DFT results

Calculations on Mg2GeSe4 (Pnma) with strained cells' levels (r2SCAN, without spin-orbit coupling) yield a hole deformation potential Ξ_h of 1.9 eV.